Computed values

We ran r2SCAN on Ta$_7$Re$_4$B$_4$ (Immm) and found that its net magnetic moment is 0.00 μB/atom.
When RbHg$_3$Cd$_3$GeAs$_3$S$_{12}$ (R3) is calculated with r²SCAN+rVV10, the net magnetic moment is 0.00 μB/atom.
When BaZn2Ga2 (I4/mmm) is calculated with PBEsol, the net magnetic moment is 0.00 μB/atom.
We ran PBEsol, with HSE06's band energies on LN-type zinc metastannate (carriers: electrons) and found that its acoustic phonons' share of the electrons' resistance, to the nearest 5% is 5 % and its electrons' density-of-states mass on HSE06's bands is 0.24 mₑ.
We ran r²SCAN+rVV10 on KBiSe$_2$ (R$\bar{3}$m) and found that its net magnetic moment is 0.00 μB/atom.
We ran r2SCAN on the (211) surface of Co2FeSi (Fm-3m) and found that its surface energy is 2.66 J/m2.
We ran r2SCAN on GaAlP$_2$ (Pmc2$_1$) and found that its density is 3.22 g/cm³, its energy above competing phases is 11 meV/atom and its cohesive energy is 3.92 eV/atom.
We ran r2SCAN on Fe$_3$Rh$_2$TeSe$_{12}$ (P2$_1$/m) (spin-paired calculation) and found that its formation energy is -0.32 eV/atom.
We ran r2SCAN on Ti$_5$Pt$_3$(10$\bar{1}$0) surface (P6$_3$/mcm) and found that its surface energy is 2.03 J/m2.
We ran HSE06 on Hg2AsP3 (P21) and found that its calculated band gap is 1.59 eV.
We ran r²SCAN+rVV10 on SbOCl (antimonyl chloride) (P4/nmm) and found that its net magnetic moment is 0.00 μB/atom.
We ran r²SCAN+DMFT at 600 K with no U on the anions, paramagnetic, from the conductivity under 0.5 eV on Sc$_4$TiN$_5$ (I4/m) (double counting: following, bands: r2scan, kelvin: 600, wavelength: 633) and found that its plasma energy of the conductivity under 0.5 eV by DMFT is 4.13 eV.
We ran r²SCAN+rVV10 on AgP$_2$ (silver diphosphide) (P2$_1$/c) (temperature: 300) and found that its lattice thermal conductivity along c at 300 K by the Boltzmann equation in r2SCAN is 1.53 W/(m K).
We ran r²SCAN, from the Fermi surface on Ni$_2$Si (dinickel silicide) (P$\bar{6}$2m) and found that its mean plasma frequency is 4.02 eV. In experiments on Ni2Si (Pnma), the plasma energy is 2.4 eV (optical).
We ran r²SCAN+rVV10 on CsKSb (R$\bar{3}$m) and found that its formation energy is -0.57 eV/atom.
We ran r2SCAN on NiPtO$_3$(001) surface (P2$_1$/c) and found that its ionization energy is 6.00 eV.